Calculations on CuLaO₂(101̄0) surface (space group P6₃/mmc) (top layer CuO₂, then 2 La) with DFT-r2SCAN yield a surface energy of 0.67 J/m2.

Calculations on an Ag_Ga center in GaAgSiS₄ (space group I4̄) (under the most favorable growth conditions for the defect) with r2SCAN with HSE06 band edges yield a formation energy at the VBM for charge state -1 of 2.64 eV, a formation energy at the VBM for charge state -2 of 4.26 eV and a formation energy at the VBM for charge state -3 of 8.71 eV.

With r2SCAN with HSE06 band edges, we obtain for a V_Sn center in Ta₂SnO₆ (space group C2/c) (under the most favorable growth conditions for the defect) (remark: further charges may be stable) a midgap formation energy of 0.82 eV.

With r2SCAN+rVV10, we obtain for VAlTe₂O₈ (space group P2₁/c) an out-of-plane distance between a layer's outermost nuclei of 6.41 Å, an interlayer d-spacing of the bulk of 7.21 Å and a shortest interlayer contact of 2.70 Å.

With DFT-r2SCAN, we obtain for ZnLaAsO(0001) surface (space group R3̄m) (top layer Zn, then As) a tensile surface stress τ averaged over in-plane directions of 0.1 N/m.

Calculations on Mo₄ThK₄O₁₆(101) surface (space group I4₁/a) (top layer O (out of KO), then K (out of KMo), Mo (out of KMo), 2 O, O, O, K (out of KO) and 2 O) with DFT-r2SCAN yield a surface energy of 0.34 J/m2.

With r2SCAN with HSE06 band edges, we obtain for a V_O center in schafarzikite-type zinc antimonite (lattice site 8h, frac. coords 0.14 0.4 0, in the growth limit where the defect forms most readily) (remark: further charges may be stable) a midgap formation energy of 1.01 eV.

With DFT-HSE06, we obtain for C₇H₁₄AgF₃O₃S₄Si(001) surface (space group P2₁) (top layer H, then a half layer of H, H, C and 2 H, from the bulk band edges) an IP of 5.41 eV.

Calculations on a Ho_Zn center in ZnMg₂SeS₂ (space group Cmc2₁) (under the most favorable growth conditions for the defect) with r2SCAN with HSE06 band edges (remark: further charges may be stable) yield a formation energy at the VBM for charge state +1 of -1.24 eV, a formation energy at the VBM for charge state 0 of 2.16 eV, a formation energy at the VBM for charge state -1 of 6.04 eV and a formation energy at the VBM for charge state -2 of 10.44 eV.

Calculations on the (10-2) surface of Na3GaS3 (space group P21/c) (ending in Na over Na and 2 S, from the bulk band edges) with DFT-HSE06 yield an IP of 5.07 eV.

With r2SCAN with HSE06 band edges, we obtain for a La_Al center in wurtzite aluminium nitride (remark: further charges may be stable) a 300 K emission peak width (FWHM) for capture of a CBM electron by the +1 charge state of 0.55 eV.

With DFT-r2SCAN, we obtain for a self-trapped hole in Ge(SO3)2 (space group P21/c) an energy gain upon self-trapping of 1.32 eV, a level position above the VBM of 3.11 eV, a structural distortion energy ΔE_dist of 1.79 eV and a hopping activation energy E_a of 0.59 eV.

Calculations on the (010) surface of Ga4GeS7 (space group Pc) (ending in GaS over Ge, from the bulk band edges) with DFT-r2SCAN yield a CBM depth below vacuum of 3.55 eV.

Calculations on Ag vacancy in AgIn2SbTe2 (space group Cmc21) with DD-RSH-CAM yield a charge-state transition level (0/-1) referenced to the VBM of 0.07 eV and a charge-state transition level (0/-1) under the CBM of 0.48 eV.

With r2SCAN with HSE06 band edges, we obtain for a C_O center in Li₂PtI₆O₁₈ (space group P3) (defect at 3d (0.53, 0.39, 0.32), referenced to the host's decomposition phases) a formation energy at the VBM for charge state +2 of 3.41 eV, a formation energy at the VBM for charge state +1 of 5.17 eV, a formation energy at the VBM for charge state 0 of 6.61 eV, a formation energy at the VBM for charge state -1 of 9.53 eV and a formation energy at the VBM for charge state -2 of 12.74 eV.

With DFT-HSE06, we obtain for the Hf_In–W_In pair in bixbyite diindium trioxide (remark: Hf_In–W_In(+4) may not be converged) a complex binding energy (positive if bound) for Hf_In• + W_In••• -> (Hf_In-W_In)•••• of -0.93 eV.

Calculations on the B_Si–F_O pair in hafnium(IV) silicate (space group I4₁/amd) with PBE0 yield a charge-state transition level (+1/0) referenced to the VBM of 0.75 eV and a charge-state transition level (0/-2) referenced to the VBM of 6.90 eV.

With DFT-HSE06, we obtain for the O_N–P_Si pair in β-trisilicon tetranitride a metastable charge-state transition level (+2/+1) referenced to the VBM of 2.03 eV, a metastable charge-state transition level (+2/+1) under the CBM of 3.75 eV, a metastable charge-state transition level (+1/0) referenced to the VBM of 1.57 eV, a metastable charge-state transition level (+1/0) under the CBM of 4.21 eV, a metastable charge-state transition level (0/-1) referenced to the VBM of 4.81 eV and a metastable charge-state transition level (0/-1) under the CBM of 0.97 eV.

With r2SCAN+rVV10, we obtain for LiTl2AsS4 (space group Fddd) a shortest As–S distance of 2.17 Å, a shortest Li–S distance of 2.40 Å and a shortest Tl–S distance of 3.21 Å.

With r2SCAN with HSE06 band edges, we obtain for a Snᵢ center in chalcopyrite zinc tin diphosphide (space group I4̄2d) a number of unpaired electrons in the +4 charge state of 0.00, a number of unpaired electrons in the +3 charge state of 1, a number of unpaired electrons in the +2 charge state of 0.00 and a number of unpaired electrons in the 0 charge state of 0.00.

With DFT-r2SCAN, we obtain for PdGdSb(101̄0) surface (space group P6₃mc) (top layer PdSb, then 2 Gd) a tensile surface stress τ averaged over in-plane directions of 1.0 N/m.

Calculations on a Cr_Cu center in VCu₃Te₃S (space group R3m) (under the most favorable growth conditions for the defect) with r2SCAN with HSE06 band edges yield a midgap formation energy of 1.42 eV.

With r2SCAN with HSE06 band edges, we obtain for a Sb_Ge center in Zn₂GeSiP₄ (space group I4̄) a charge-state transition level (+1/0) referenced to the VBM of 1.51 eV, a charge-state transition level (+1/0) under the CBM of 0.37 eV, a charge-state transition level (0/-1) referenced to the VBM of 1.81 eV and a charge-state transition level (0/-1) under the CBM of 0.07 eV.

Calculations on a V_O center in InSeO₄H (space group P1̄) (atomic position 2i: 0.14, 0.16, 0.71) with r2SCAN with HSE06 band edges (remark: further charges may be stable) yield a charge-state transition level (+2/+1) referenced to the VBM of 1.23 eV, a charge-state transition level (+2/+1) under the CBM of 3.94 eV, a charge-state transition level (+1/0) referenced to the VBM of 2.42 eV and a charge-state transition level (+1/0) under the CBM of 2.75 eV.